Formula; Symmetry; Functional; V/N [A^3/atom]
Lu8Hf3Se18; C2; r2SCAN+D4; 26.6